DFT results

In experiments on LuPO4 (I41/amd), the band gap is 8.3 eV. Within PBE+D3, zircon-type lutetium(III) phosphate is found to have a calculated smallest direct gap of 5.864 eV.

In3Au5O4 [C2/m] was studied in r2SCAN+rVV10 (remark: doubtful: it includes the strain energy of another functional's geometry), where its energy of formation equals -0.23 eV per atom.